First-principles data

| crystal | space group | case | experimental value | method | remark | heat of formation [eV atom⁻¹] |
|---|---|---|---|---|---|---|
| TaGeSi | Fdd2 | - | - | PET-MAD-S 1.6 (machine-learned potential) | - | -0.3 |
| Mg2AuAgZnCd | P-6m2 | superlattice period 1 + 1 | - | GGA-PBE | - | -0.2 |
| ordered Hf0.5Zr0.5NbS4 | P2/m | - | - | PBE+D3(BJ) | - | -1.4 |
| LaLuY2O6 | P3m1 | 1 + 1 superlattice | - | MACE-MPA-0 (machine-learned potential) | - | -3.6 |
| NbWSSe3 | Pmm2 | - | - | rVV10 | - | -0.7 |
| molybdenum mononitride | P6_3/mmc | - | MoN (phase not stated): formation enthalpy -17 kcal/mol | PET-OMat-S (machine-learned potential) | - | -0.5 |
| TiNbCuRuAl4 | Pmm2 | superlattice period 1 + 1 | - | revPBE | - | -0.3 |
| ordered Zn0.5Cd0.5CO3 | R32 | superlattice period 2 + 2 | - | PBE+D3(BJ) | doubtful: it includes the strain energy of another functional's geometry | -1.4 |
| ordered Ga0.5Al0.5Sb | R3m | - | - | LAK | doubtful: it includes the strain energy of another functional's geometry | -0.3 |
| manganese arsenide | Pnma | - | MnAs (P63/mmc): formation enthalpy -59 kJ/mol (single crystal, 298.15 K) | WC | doubtful: it includes the strain energy of another functional's geometry | -0.3 |
| CsSnClI2 | P4/mmm | - | - | MS2 | doubtful: it includes the strain energy of another functional's geometry | -1.2 |
| InGaTe2 | - | sheet | - | SCAN | doubtful: it includes the strain energy of another functional's geometry | -0.4 |
| CsRbSe | P4/mmm | superlattice period 4 + 4 | - | GGA-PBEsol | - | -1.1 |
| ordered HfGe0.5Si0.5O4 | Cmmm | - | - | r²SCAN | - | -3.0 |
| NiPd | P4/mmm | superlattice period 3 + 3 | - | GGA-PBE | - | 0.0 |
| BiSbSe3 | Cc | - | - | GGA-PBE | - | -0.2 |